DFT (PBEsol) gives a neutral N vacancy (site 1 of 3) in Ta4Nb4CN3 (P3m1) (48-atom cell, from the pure elements) a formation energy of 3.30 eV. SCAN predicts that a neutral missing Pb atom (site 2 of 2) in ordered MgPbS$_{1.75}$Se$_{0.25}$ (C2/m, #12) (32-atom cell, from the pure elements) (remark: doubtful: it includes the strain energy of another functional's geometry) has a formation energy of 2.18 eV.